DFT results

[vdW-DF-C09] monoclinic Si6H22N2O6P2 (P2_1/c): calculated lowest direct band-gap energy E_dir = 4.069 eV